With r2SCAN+U, we obtain for BaEu2CoO5 (Immm) a 450 nm reflectance of 12 %, a 550 nm reflectance of 12 %, a 633 nm reflectance of 12 % and a 650 nm reflectance of 11 %.